Calculated properties

Compound & Space group & Method & Remark & Result \\
\hline
Fe4Pd4Pt5 & I4/m, no. 87 & EAM (force field) & without LO-TO splitting & ω_max(Γ) 227 cm⁻¹ \\
BeAg2TiTe4 & Ama2, no. 40 & r2SCAN & - & ΔH_f -0.4 eV per atom \\
Ba2CdO3 & Pnma, no. 62 & LAK & - & electron band mass 0.40 m₀ \\
GeSi5 & P2/c, no. 13 & MACE-MPA-0 (machine-learned potential) & - & volume per atom 21 Å^3/atom \\